## VPt in P4/mmm, (110) surface, 5.7 Å film
HSE results
DOS within ~0.2 eV of E<sub>F</sub>: 0.856 states/eV per atom